Calculations on Ni2Al (space group I4/mcm) (at 8 GPa) with r2SCAN+SOC yield an average volume per atom of 11 Å3/atom. Calculations on ScAgCuIn (space group No. 216) (+1% biaxial strain in the (001) plane) with HISS yield an average volume per atom of 18 Å3/atom. With PET-OMat-S (machine-learned potential), we obtain for TaWMo₂P₄ (space group No. 38) (remark: without LO-TO splitting) an ω_max(Γ) of 432 1/cm. With EAM (force field), we obtain for ZrTaW8 (space group P-1) a compression modulus of 269 GPa.